First-principles data

Within r²SCAN, the (110) In2AlAs3 surface (space group C222_1) (16.9 Å film) is found to have an IP of 4.88 eV.
Within HSE, the (100) Fr2VOF5 surface (space group I4mm) (9.5 Å film) is found to have an IP of 8.68 eV.